First-principles data

crystal, system, method, remark, result
adsorbed layer of Zn atoms on Ru(0001), 1.02 nm² surface supercell, optB88-vdW//rev-vdW-DF2, not checked against measurements; lies above a mixture of thinner and denser layers in rev-vdW-DF2, mean adsorption energy per adsorbate (negative if bound) (3.9 per nm²) -1.64 eV; mean adsorption energy per adsorbate (negative if bound) (5.9 per nm²) -1.65 eV; mean adsorption energy per adsorbate (negative if bound) (7.9 per nm²) -1.69 eV; mean adsorption energy per adsorbate (negative if bound) (9.8 per nm²) -1.70 eV; mean adsorption energy per adsorbate (negative if bound) (11.8 per nm²) -1.74 eV; mean adsorption energy per adsorbate (negative if bound) (13.8 per nm²) -1.77 eV
bare (111) face of copper, "reaction HfCp(NMe2)3 → C11H22HfN3* + H* (by C-H scission; HfCp(NMe2)3 = (cyclopentadienyl)tris(dimethylamido)hafnium) at a full inhibitor layer of HCOOH (bound by HCOOH → CHO2* + ½ H2; 6.7 per nm²), less one molecule per cell,, 1.48 nm² surface unit cell", r2SCAN+rVV10, -, reacting C-H distance at the transition state 1.47 Å; reacting H-Cu distance at the transition state 1.97 Å; reacting C-Cu distance at the transition state 3.23 Å
a-SiO2 with a surface OH coverage of 4.1 per nm², "reaction [C2H3O2]* + WF6 → F* + [C2H3O2]WF5 at a full inhibitor layer of acetic acid (bound by AcOH + OH* → C2H3O2* + H2O; 3.4 per nm²), 1.45 nm² surface unit cell", ωB97M-V//r2SCAN+rVV10, not checked against measurements; an unconfirmed saddle; one patch of a glass that a learned potential made; the slab has a lower form, transition-state energy (relative to the separated reactants) 0.90 eV; activation barrier (from the adsorbed state) 1.33 eV
"V_O defect in amorphous In-Ga-Zn oxide, In/Ga/Zn = 1/4/1", "174-atom supercell, sample 7", HSE06 + transition-state theory with r2SCAN prefactors, a learned potential made the glass; not checked against measurements, "activation energy of the defect's diffusivity (charge +2, 100 to 400 °C) 1.58 eV; log10 of the diffusivity's Arrhenius prefactor in cm²/s (charge +2, 100 to 400 °C) -2.7"